First-principles data

Compound, Case, Functional, Remark, Mean bond length ⟨r⟩ of the stretching bonds [Å], Axial component of the bond's Cartesian interatomic force constant [eV/Å²]
OH-terminated amorphous SiO₂ (4.1 OH nm⁻²), "band of the symmetric Si-Cl stretch of Cl bonded to Si (the higher in wavenumber of 2 such; one mode per cell) at the reacting site after the step O-H* + Si2Cl6 → O-Si(SiCl3)Cl2* + HCl (SiCl3 = trichlorosilyl), A_cell = 1.5 nm²", r2SCAN+rVV10, "one small patch, and a learned potential made the glass; the product may have lower forms", 2.039, 15.4